Computed values

compound  system  functional  remark  As 3d5/2 binding energy (referenced to the vacuum level of the adsorbate-free surface, calibrated to one measured line) [eV]
bare GaAs(110)  surface As atom (bonded to 3 Ga, and to Al of the adsorbate; 0.2 Å below the adsorbate-free surface's top heavy atom) beside intact adsorbed AlMe2(OiPr), coverage 0.74 per nm²  HSE06 ΔSCF on r2SCAN+rVV10 geometries  its lab check passed, but had no case like this; its calibration, in a metal, may not carry over  45.87
bare InAs(110)  surface As atom (bonded to 3 In, and to Ti of the adsorbate; 0.4 Å below the adsorbate-free surface's top heavy atom) beside the adsorbed product of the step TiCl4 → TiCl3* + Cl*, coverage 0.64 per nm²  r2SCAN ΔSCF on r2SCAN+rVV10 geometries  its lab check passed, but had no case like this; its calibration, in a metal, may not carry over; the product may have lower forms  45.64